Ti4W5 (I4/mmm) by HSE06 => DOS within ~0.2 eV of EF 0.869 states/eV per atom
C5H4N2Se2 (P2_1/m) by HSE06+D3(BJ) => atomic volume 11.7 Å3/atom